Simulation summary

At the HSE level, Ca_Al in AlN (charge 0, spin 1/2, about Cs symmetry, nucleus: Al with 4 N at 1.87 to 1.90 Å, 4.53 Å from the atom with the most spin, mean of 2 alike) (remark: the isotropic part lacks core polarization) shows a principal ²⁷Al hyperfine coupling of smallest magnitude of 0.73 MHz, a ²⁷Al principal hyperfine constant A_ii (middle in magnitude) of 0.77 MHz and an aluminum-27 A-tensor principal value with the largest magnitude of 5.65 MHz.